DFT results

isolated slab with 8 metal-atom layers built from bulk ferroelectric Pca21 HfO2 in the (011) orientation, polar axis c, 1×2 cell, with 3 × (OH⁻ added on the positive face and H⁺ added on the negative face) per 74 Å² cell by r2SCAN+rVV10 (remark: not checked against measurements; includes the effect of the field from its faces' net charge; it may have no barrier to the lower form; only metastable) → excess stress per face along the cell's 5.22 Å edge (positive if tensile) -0.33 N/m, excess stress per face perpendicular to the cell's 5.22 Å edge (positive if tensile) 4.18 N/m, magnitude of the shear excess stress per face along the cell's 5.22 Å edge 0.07 N/m